Calculated properties

formula	symmetry	system	method	remark	E_sol at the solubility limit [eV]	ΔV [Å³ per solute atom]
NiGe2 (nickel digermanide)	#64	dilute limit of In doping	DFT-r2SCAN	it replaces Ge	-0.12	5.3